Simulation summary

PBEsol run on (100)-oriented Sr2In3Bi2 surface (C2/m, #12), 5.6-Å-thick slab finished: E_vac − EF = 3.4 eV
PBEsol run on (11-20)-oriented Ru2Ni2Cu3 surface (R3m, #160), 5.1-Å-thick slab finished: E_vac − EF = 4.5 eV
r2SCAN run on Ti4NiZn (P4/mmm), (110) surface, 6.3 Å film finished: E_vac − EF = 4.0 eV
PBEsol run on (100)-oriented CuIn2AsS2 surface (I-4m2, #119), 6.1-Å-thick slab (remark: doubtful) finished: E_vac − EF = 4.5 eV